Ag4 Cu2 Ga1 (No. 139) by PBEsol (remark: without LO-TO splitting) => highest zone-center phonon frequency 222 cm-1
Ge2 La1 Mn1 Pd1 (No. 119) by HSE06 (remark: without LO-TO splitting) => highest zone-center phonon frequency 230 cm-1
Ni1 O6 Se1 Sr1 (No. 149) by HISS+SOC (remark: without LO-TO splitting) => highest zone-center phonon frequency 789 cm-1
S3 Sc2 Y1 (No. 164) by WC (remark: without LO-TO splitting) => highest zone-center phonon frequency 320 cm-1
Al7 As5 P2 (No. 160) by r2SCAN (remark: without LO-TO splitting) => highest zone-center phonon frequency 459 cm-1
S4 V1 Y1 (No. 2), at p = 3 GPa by PET-OMat-S+D3(BJ) (machine-learned potential) (remark: without LO-TO splitting) => highest zone-center phonon frequency 542 cm-1
PbSnTeSe (P21/m), +1.2% shear strain between [100] and [010] by r2SCAN (remark: without LO-TO splitting) => highest zone-center phonon frequency 123 cm-1
Hf1 O8 Zr3 (No. 10) by r2SCAN (remark: without LO-TO splitting) => highest zone-center phonon frequency 785 cm-1